Computed values

crystal & case & functional & remark & Bader charge of the reacting Cu atom at the transition state [e] & Bader charge of the reacting Mo atom at the transition state [e] & Bader charge of the reacting N atom at the transition state [e] \\
\hline
clean copper (111) surface & reaction Mo(NMe2)4 → Mo(NMe2)3* + NMe2* (Mo(NMe2)4 = tetrakis(dimethylamido)molybdenum), cell footprint 0.88 nm² & r2SCAN+rVV10 & crowded by its periodic images; the saddle may be that of another motion & 0.23 & 1.64 & -1.10 \\